DFT results

compound & symmetry & method & result \\
\hline
SrPtAgAl5 & Imm2 & DFT (r2SCAN) & unscreened Drude plasma frequency ħω_p 5.16 eV; minimum principal-axis bare plasma energy ħω_p,min 4.80 eV; lowest plasmon energy 14.18 eV; solar absorptance of an opaque sample 39 %; visible light transmittance of a 10 nm film 19 %; hyperbolic window width 0.00 eV \\
Cs2AlF5 & Pmn2_1 & DFT (r2SCAN) & energy above hull (E_hull) 0.0 meV atom⁻¹; E_coh 4.68 eV/atom; D_calc 4.19 g/cm³ \\
Cu6PaO8Cl & Fm-3m & DFT (r2SCAN) & average volume per atom 12.6 Å³/atom \\
ZnMnTi2O6 & R3 & r²SCAN+U & slope of Eg versus pressure -18.0 meV/GPa; calculated dE_g/d ln V 3.21 eV; calculated direct band gap deformation potential ∂Eg,dir/∂ln V 3.28 eV; slope of ln(magnetic moment) vs. ln(volume) 0.08; bulk modulus (K) 179 GPa \\